Simulation summary

## CaCuSb (P63/mmc, no. 194), (10-13)-oriented surface
r2SCAN+rVV10 results
surface energy σ: 0.97 J/m²

## Pd3Ge (I4/mcm, no. 140)
r²SCAN results
cell volume per atom: 14.9 Å^3/atom

## ZrNiSn half-Heusler
r²SCAN results
ρ: 7.81 g/cm³
E_compound − E_competing phases: -204 meV per atom
cohesive energy per atom: 5.29 eV per atom
experimental value: density 7.81 g/cm³ (MgAgAs type, X-ray density, X-ray powder diffraction)

## Sc3SiN2 (P63/mmc, no. 194), (10-10)-oriented surface
r²SCAN results
workfunction: 2.85 eV

## Sr2CaP4 (Fdd2, no. 43)
HSE results
calculated bandgap: 1.54 eV

## rocksalt SnTe (Fm-3m, no. 225)
HSE results
calculated bandgap: 0.20 eV
experimental value: band gap 0.18 eV (NaCl type, 300 K)

## In2BiSe (P-3m1), (11-23) surface
r2SCAN+rVV10 results
surface energy σ: 0.47 J/m²

## YAlS3 (Ama2, no. 40)
r2SCAN+rVV10 results
cell volume per atom: 25.3 Å^3/atom